Simulation summary

In5Al2N7 in C2, No. 5, neutral In-site vacancy (site 1 of 3), 28-atom supercell, elemental reference states by SevenNet-0 (machine-learned potential) → formation energy 5.92 eV
WSeTe in P-3m1, No. 164, isolated sheet, 1 ML by rev-vdW-DF2 → mean distance to the nearest neighbour 2.616 Å, height between the outermost atoms 3.512 Å, lattice constant a 3.421 Å